First-principles data

HgIn in R-3m / r²SCAN / mean Bader charge (Hg): -0.42 e / mean Bader charge (In): 0.42 e